{"formula": "NbCr (110)", "sg": "Pm-3m", "case": "film thickness 6.5 Å", "xc": "r²SCAN+rVV10", "electronic density of states near the Fermi level (within about 0.2 eV) [states/eV per atom]": 0.848, "degree of spin polarisation around E_F [%]": -36.69, "highest spin magnetic moment among all atomic sites [μ_B]": 2.653}
{"formula": "Ti₃TaNb (110)", "sg": "C2/m", "case": "film thickness 9.6 Å", "xc": "DFT-HSE06", "electronic density of states near the Fermi level (within about 0.2 eV) [states/eV per atom]": 0.957}
{"formula": "FeAlGe (001)", "sg": "P4/nmm", "case": "film thickness 21.9 Å", "xc": "r²SCAN+rVV10", "electronic density of states near the Fermi level (within about 0.2 eV) [states/eV per atom]": 0.501}
{"formula": "CoNiSi", "sg": "Pnma", "case": "(001) surface, 14.0 Å film", "xc": "DFT-PBEsol", "electronic density of states near the Fermi level (within about 0.2 eV) [states/eV per atom]": 0.908}